At the SevenNet-l3i5 (machine-learned potential) level, In2Ga3Sb5 in C2 shows an E_form of -0.13 eV/atom.

According to PET-OMat-S (machine-learned potential), Al6AsP5 in P3m1, no. 156 has an E_form of -0.60 eV/atom.

According to RPBE, C3Si3Sn2 in P3m1, no. 156 has an E_form of 0.43 eV/atom.

According to PBE, Cl5Na3Zn in I4/mcm, no. 140 (remark: doubtful: it includes the strain energy of another functional's geometry) has an E_form of -1.54 eV/atom.

At the PBE level, Cd3Te4Zn in Cmmm, no. 65 (remark: doubtful: it includes the strain energy of another functional's geometry) shows an E_form of -0.23 eV/atom.

At the PBEsol level, Mn3Se2 in P4mm shows an E_form of -0.15 eV/atom.

At the PBEsol level, Ga2LaN3 in P-3m1, no. 164 shows an E_form of -0.33 eV/atom.

According to PBE, AuIn2Sb3 in Imm2, no. 44 has an E_form of 0.01 eV/atom.

At the SevenNet-l3i5 (machine-learned potential) level, TiGeSiO6 in P2 shows an E_form of -2.46 eV/atom.

At the LDA level, Ga3N2Sb in P3m1, no. 156 (remark: doubtful: it includes the strain energy of another functional's geometry) shows an E_form of -0.39 eV/atom.

According to PBEsol, WSe3 in P4/ncc has an E_form of -0.05 eV/atom.

According to PET-OMAD-S (machine-learned potential), InN2Sc in Pna21, no. 33 has an E_form of -0.89 eV/atom.